First-principles data

## clean (11-20)-oriented GaN surface, neutral Sc atom on Ga's site, 1.14 nm² surface cell
r2SCAN+rVV10 results
average bond length between Sc in the outermost atomic layer and its host neighbors: 2.03 angstrom
mean Sc–host bond length d_avg at a site in the second atomic layer: 2.06 angstrom
average Sc–host bond length for Sc in the third atomic layer: 2.07 angstrom
fourth-layer mean Sc–host bond length: 2.05 angstrom
mean length of the Sc atom's bonds to the host in the fifth atomic layer: 2.06 angstrom